{"compound": "La2YSc", "space_group": "R3m", "system": "(11-20) surface, 5.3 Å film", "method": "r2SCAN+SOC", "density of states within about 0.2 eV of the Fermi level [states/eV per atom]": 1.855}
{"compound": "Ti4RuCoCu2", "space_group": "P4mm", "system": "(110) surface, 6.5 Å film", "method": "r2SCAN", "remark": "doubtful", "density of states within about 0.2 eV of the Fermi level [states/eV per atom]": 0.817, "spin polarisation near the Fermi level [%]": -6.01, "largest spin moment on one atom [μB]": 1.511}
{"compound": "Mn4AlSnC2(11-20) surface", "space_group": "P-6m2", "system": "7.3 Å slab", "method": "HSE06", "remark": "not the ground state", "density of states within about 0.2 eV of the Fermi level [states/eV per atom]": 0.275, "spin polarisation near the Fermi level [%]": -0.95, "largest spin moment on one atom [μB]": 3.253}
{"compound": "YZnGa3", "space_group": "I4mm", "method": "LDA", "density of states within about 0.2 eV of the Fermi level [states/eV per atom]": 0.233}